Calculated properties

NaAgMgSiO4 in Pc was studied in r2SCAN+U, scaled to measurement, where its energy of Mn²⁺'s emission from r2SCAN+U equals 2.45 eV.

Within r2SCAN+U, scaled to measurement, Ba2CaB2O6 in #12 is found to have an energy of Mn²⁺'s emission from r2SCAN+U of 2.01 eV.

Within r2SCAN+U, scaled to measurement, MgCuLaS3 in #63 is found to have an energy of Mn²⁺'s emission from r2SCAN+U of 1.84 eV.

Bi3Zn2Ta3O14 in R-3m was studied in r2SCAN+U, scaled to measurement, where its energy of Mn²⁺'s emission from r2SCAN+U equals 1.68 eV.

scheelite strontium tungstate in #88 was studied in r2SCAN+U, scaled to measurement, where its energy of Mn²⁺'s emission from r2SCAN+U equals 2.32 eV.

Within r2SCAN+U, scaled to measurement, TaMgYSrO6 in #7 is found to have an energy of Mn²⁺'s emission from r2SCAN+U of 1.70 eV.

Within r2SCAN+U, scaled to measurement, SrCaNCl in R3m is found to have an energy of Mn²⁺'s emission from r2SCAN+U of 1.96 eV.

strontium sulfate (SrSO4) in #63 (ion: Mn2+) was studied in r2SCAN+U, scaled to measurement, where its energy of Mn²⁺'s emission from r2SCAN+U equals 2.54 eV.

SrCa(SO4)2 in P-1 was studied in r2SCAN+U, scaled to measurement, where its energy of Mn²⁺'s emission from r2SCAN+U equals 2.51 eV.

HfCa2O4 in #61 was studied in r2SCAN+U, scaled to measurement, where its energy of Mn²⁺'s emission from r2SCAN+U equals 2.05 eV.

Within r2SCAN+U, scaled to measurement, Mg3S2O12Se in #62 is found to have an energy of Mn²⁺'s emission from r2SCAN+U of 1.79 eV.

HfMgKF7 in #63 was studied in r2SCAN+U, scaled to measurement, where its energy of Mn²⁺'s emission from r2SCAN+U equals 2.16 eV.

portlandite hydrated lime was studied in r2SCAN+U, scaled to measurement, where its energy of Mn²⁺'s emission from r2SCAN+U equals 1.72 eV.

Sr2CaF6 in I4/mmm (ion: Mn2+, site: Sr) was studied in r2SCAN+U, scaled to measurement, where its energy of Mn²⁺'s emission from r2SCAN+U equals 2.36 eV.

Hg2Mg10B18O39 in #156 was studied in r2SCAN+U, scaled to measurement, where its energy of Mn²⁺'s emission from r2SCAN+U equals 2.34 eV.

Within r2SCAN+U, scaled to measurement, triclinic CaGe2O5 is found to have an energy of Mn²⁺'s emission from r2SCAN+U of 1.99 eV.

HfMgBr6 in #163 was studied in r2SCAN+U, scaled to measurement, where its energy of Mn²⁺'s emission from r2SCAN+U equals 1.90 eV.

Within r2SCAN+U, scaled to measurement, MgLiBN2 in #119 is found to have an energy of Mn²⁺'s emission from r2SCAN+U of 2.04 eV.

Cd2Ag2P3S9 in #12 was studied in r2SCAN+U, scaled to measurement, where its energy of Mn²⁺'s emission from r2SCAN+U equals 1.47 eV.

Within r2SCAN+U, scaled to measurement, Ta2CaSr3O9 in #14 (ion: Mn2+) is found to have an energy of Mn²⁺'s emission from r2SCAN+U of 1.83 eV.

strontium fluoroberyllate (SrBeF4) in #63 was studied in r2SCAN+U, scaled to measurement, where its energy of Mn²⁺'s emission from r2SCAN+U equals 2.53 eV.

CaZr(PO4)2 in I-4m2 was studied in r2SCAN+U, scaled to measurement, where its energy of Mn²⁺'s emission from r2SCAN+U equals 2.42 eV.

Within r2SCAN+U, scaled to measurement, Mg5Ca3F16 in #14 is found to have an energy of Mn²⁺'s emission from r2SCAN+U of 2.12 eV.

MgScO4B in #26 was studied in r2SCAN+U, scaled to measurement, where its energy of Mn²⁺'s emission from r2SCAN+U equals 1.72 eV.

Within r2SCAN+U, scaled to measurement, LaCaLiTeO6 in #7 is found to have an energy of Mn²⁺'s emission from r2SCAN+U of 2.09 eV.

Within r2SCAN+U, scaled to measurement, NaMgZnBeScSe5 in Pm (ion: Mn2+) is found to have an energy of Mn²⁺'s emission from r2SCAN+U of 1.82 eV.

Within r2SCAN+U, scaled to measurement, MgYSiO4F in #15 is found to have an energy of Mn²⁺'s emission from r2SCAN+U of 1.77 eV.

SrCaMgSi2O7 in Cmm2 was studied in r2SCAN+U, scaled to measurement, where its energy of Mn²⁺'s emission from r2SCAN+U equals 2.34 eV.

thallium magnesium fluoride (TlMgF3) in #166 was studied in r2SCAN+U, scaled to measurement, where its energy of Mn²⁺'s emission from r2SCAN+U equals 2.16 eV.

SrZnO2 in Pnma was studied in r2SCAN+U, scaled to measurement, where its energy of Mn²⁺'s emission from r2SCAN+U equals 2.18 eV.

InZnBr3 in #62 was studied in r2SCAN+U, scaled to measurement, where its energy of Mn²⁺'s emission from r2SCAN+U equals 1.88 eV.

Mg3ScAsO16S3 in #115 was studied in r2SCAN+U, scaled to measurement, where its energy of Mn²⁺'s emission from r2SCAN+U equals 2.60 eV.